Simulation summary

KIrSe2 (space group R-3m); N12-SX; calculated bandgap: 2.03 eV
Cr₃V₁₃ (space group Amm2), neutral H interstitial defect (Hᵢ), 32-atom cell; r2SCAN+rVV10; DOS within ~0.4 eV of EF: 1.254 states/eV per atom
ZrTiC2 (space group R-3m), (11-20) surface, 9.5 Å film; PBEsol; work function: 3.50 eV
Ni₂Co (space group C2/c), (010) face, 11.0 Å film; HSE06; DOS within ~0.2 eV of EF: 0.250 states/eV per atom; spin polarisation near the Fermi level: -17.38 %; largest local magnetic moment (spin contribution): 2.309 μB
MoW (space group P4/nmm), (100) face, 11.1 Å film; HSE06; work function: 4.71 eV
SnZnRhIr (space group F-43m), (110) face, 8.8 Å film; r2SCAN; work function: 4.88 eV
ThCo9Si2 (space group I41/amd), Fe substituting for Co (10-fold site), 1 in 18; HSE06 (remark: doubtful: the cell isn't fully relaxed); DOS within ~0.4 eV of EF: 0.290 states/eV per atom; spin polarisation near the Fermi level: 23.36 %; net μ_spin per cell: 33.01 μB; largest local magnetic moment (spin contribution): 3.188 μB
Cu₂Te (space group Cmcm), 2D slab, 1 layer; r2SCAN+D3(BJ); mean nearest-neighbour (NN) spacing: 2.493 Å; geometric thickness (center to center of the outermost atoms): 5.856 Å; lattice constant a: 3.178 Å; b-axis lattice constant: 3.886 Å
AuMn₂C (space group R-3m), (11-20) face, 4.3 Å film; PBEsol; surface formation energy: 2.21 J/m²
L12 Pd₃V, (111) face, 4.4 Å film; r2SCAN+SOC; surface formation energy: 1.57 J/m²
D022 InPd₃, W incorporated on the Pd sublattice (W(Pd)) (site 2 of 2), 1 in 24; r2SCAN; DOS within ~0.4 eV of EF: 0.488 states/eV per atom
BiPtBa (space group P-6m2); optB88-vdW; DOS within ~0.4 eV of EF: 0.679 states/eV per atom
TiMnFeCo (space group F-43m), (110) surface, 8.1 Å film; r2SCAN (remark: doubtful); surface formation energy: 2.19 J/m²
Rb2SrSn2S4 (space group C2/m); HSE06; heat of formation: -1.14 eV per atom
Ag₂CaGeSi (space group I4mm), (100) face, 4.3 Å film; HSE03; calculated bandgap: 0.00 eV
BaSr4Ca8 (space group C2/m), (100) surface, 6.3 Å film; HSE06 (remark: doubtful: it includes the strain energy of another functional's geometry); surface formation energy: 0.46 J/m²
AuCsF₆ (space group R-3), (11-20) face, 4.0 Å film; optB88-vdW; VBM depth below vacuum: 8.71 eV
Zr4GaC2P (space group P-6m2); PBEsol; DOS within ~0.4 eV of EF: 0.429 states/eV per atom
CaCsSbCl₆ (space group P312), (11-20) face, 14.0 Å film; HSE06; VBM depth below vacuum: 7.24 eV
In₄YLa₃ (space group P4/mmm), neutral In antisite on the La site (In(La)) (8-fold site), 32-atom cell, from the pure elements; r2SCAN+SOC (remark: doubtful: it includes the strain energy of another functional's geometry); defect formation energy: 1.07 eV
PbGe₂Si₅ (space group Fmm2); PBEsol; 50th-percentile optical transition energy: 3.110 eV
PdRhIr (space group P-3m1), (0001) face, 13.3 Å film; HSE06; calculated bandgap: 0.00 eV
SnZr₄Se₁₀ (space group C2/m), 2D slab, 2 layers; HSE12s; CBM depth below vacuum: 5.39 eV
scheelite-type ScVO4 (space group I41/a), Zn substituting for Sc, 1 in 10; BEEF-vdW (remark: doubtful: it includes the strain energy of another functional's geometry); substitutional energy: 7.76 eV
Pt₄Co (space group R-3m), (10-11) face, 9.4 Å film; r2SCAN (remark: doubtful); surface formation energy: 2.00 J/m²
MnYGeO₅ (space group P-1), Sb incorporated on the Ge sublattice (Sb(Ge)), 1 in 4; SOGGA11; calculated largest energy gap near the Fermi level: 0.658 eV; calculated occupied-unoccupied gap: 0.658 eV
Sr3ScTa2O9 (space group P-3m1), neutral Sc-on-Sr antisite (site 1 of 2), 30-atom cell; r2SCAN; DOS within ~0.4 eV of EF: 0.328 states/eV per atom
double perovskite FeCa₂SbO₆, Co incorporated on the Fe sublattice (Co(Fe)), 1 in 4; N12 (remark: not the ground state); net μ_spin per cell: 15 μB; largest local magnetic moment (spin contribution): 3.846 μB
Fe3Al (space group Fm-3m), Hg substituting for Al, 1 in 8; PBEsol+DMFT; largest long-lived d-shell local moment in the paramagnetic state: 2.344 μB; max. instantaneous d moment: 2.629 μB
Pb7S3Se4 (space group C2/m), (110) surface, 8.3 Å film; HSE06; CBM depth below vacuum: 3.49 eV
In₂SiO₅ (space group P-1); r2SCAN; calculated largest energy gap near the Fermi level: 3.040 eV; calculated occupied-unoccupied gap: 3.040 eV
ZrY₂N₃ (space group I4/mmm), Sc incorporated on the Y sublattice (Sc(Y)), 1 in 10; r2SCAN; lattice constant a: 3.366 Å; cell length c: 14.24 Å; ⟨d⟩ from the doped site to its 6 NNs: 2.337 Å; atomic volume change ΔΩ/Ω0: -1.501 %